[r2SCAN+rVV10//rev-vdW-DF2] elementary step Rh(CH3)(CO)2* + * → Rh(CO)2* + CH3* on Rh(100) (remark: the same calculation in rev-vdW-DF2 missed its lab check): forward activation barrier from the adsorbed reactant = 0.04 eV
[rev-vdW-DF2] reaction Ru(CH3NC(CH3)NCH2)(Me-amd)* → Ru(Me-amd)* + CH3NC(CH3)NCH2* on Ru(10-15), Me-amd: N,N'-dimethylacetamidinate (remark: this method missed its lab check): forward activation barrier from the adsorbed reactant = 0.16 eV